| Crystal | Method | Bulk modulus [GPa] |
|---|---|---|
| AuCu3-type YIn3 | r²SCAN | 61 |